{"formula": "Ca2CoNPt", "sg": "P4/mmm", "xc": "revTPSS", "average DOS within approximately ±0.2 eV of the Fermi level [states/eV per atom]": 0.434}
{"formula": "F2SeTh", "sg": "Pmmn", "xc": "SCAN", "mh* (harmonic average over directions) [m₀]": 0.518}
{"formula": "C4HfPZr7", "sg": "R3m", "xc": "r²SCAN", "C33 [GPa]": 210.6, "C44 [GPa]": 68.24, "Voigt-Reuss-Hill Poisson ratio ν_VRH": 0.232, "polycrystalline longitudinal sound velocity [km s⁻¹]": 6.220, "S-wave velocity of the polycrystalline material [km s⁻¹]": 3.672, "Debye temperature (elastic) [K]": 468.9}
{"formula": "CV2W", "sg": "Cmcm", "xc": "r²SCAN", "remark": "doubtful: two programs disagree under PBEsol", "spectral reflectance at 589 nm [%]": 57.46, "refractive index n (λ = 589 nm)": 3.742, "optical extinction coefficient at a wavelength of 589 nm": 3.564, "optical extinction coefficient at a wavelength of 193 nm": 2.616}
{"formula": "Cd6Hg2S7Se", "sg": "P3m1", "case": "ε_biax = +1% in the (11-20) plane", "xc": "Stillinger-Weber (force field)", "E_strain [meV per atom]": 1.927, "average of the two in-plane principal stresses (tension taken as positive) [GPa]": 1.215}
{"formula": "As2La4SSe2", "sg": "C2/m", "xc": "r²SCAN", "average DOS within approximately ±0.2 eV of the Fermi level [states/eV per atom]": 0.319}
{"formula": "BMg3N3", "sg": "P4/mmm", "case": "ε_biax = -1% in the (001) plane", "xc": "LDA", "E_strain [meV per atom]": 2.255, "average of the two in-plane principal stresses (tension taken as positive) [GPa]": -3.206}
{"formula": "CdCl6Pb", "sg": "R-3", "xc": "HSE06", "enthalpy of formation [eV/atom]": -0.8}
{"formula": "Li2O6SiW", "sg": "R3", "xc": "PET-OMat-S (machine-learned potential)", "lowest zone-center optical phonon frequency (negative if imaginary) [1/cm]": 136.7}
{"formula": "Nb3S7TeW", "sg": "Pm", "case": "under 1.5 GPa pressure", "xc": "rev-vdW-DF2", "mean atomic volume [Å³ per atom]": 19}
{"formula": "BaLa2Nb2O9", "sg": "I4/mmm", "case": "-1% uniaxial deformation along [100]", "xc": "HSE06", "calculated minimum direct energy gap [eV]": 3.168, "E_strain [meV per atom]": 1.295, "uniaxial stress (tension positive) [GPa]": -2.813}
{"formula": "Cl6LiTiTl2", "sg": "P-3m1", "case": "at the lattice parameters of K2LiTiCl6", "xc": "PBEsol+DMFT", "largest local d moment surviving at long times in the paramagnet [Bohr magnetons]": 0.998, "largest instantaneous d-shell magnetic moment [Bohr magnetons]": 1.401}